| compound | space group | method | formation enthalpy [eV/atom] |
|---|---|---|---|
| Hf4Pt3Au | Pm | LDA | -1.00 |
| Cr2RuPt | #47 | PBEsol | -0.06 |